crystal, symmetry, system, method, minimum Ti–Se interatomic distance in charge state +3 [Å], minimum Ti–Se interatomic distance in charge state +2 [Å], minimum Ti–Zn interatomic distance in charge state +1 [Å]
MgZn₇Se₈, F4̄3m, "titanium in an interstitial position (Tiᵢ), ordered alloy", HSE, 2.46, 2.72, 2.69